Calculated properties

[r2SCAN shifted to the HSE06 gap] CaTi2WO8 (C2/m, #12): RI (long-wavelength limit) = 2.26, high-frequency dielectric constant ε∞ = 5.10, optical constant n at 589 nm = 2.36, birefringence in the long-wavelength limit = 0.110, refractive-index anisotropy at 589 nm = 0.118, Abbe no. = 17
[r²SCAN] tetragonal Heusler Rh2FeSn: E_f = -0.4 eV per atom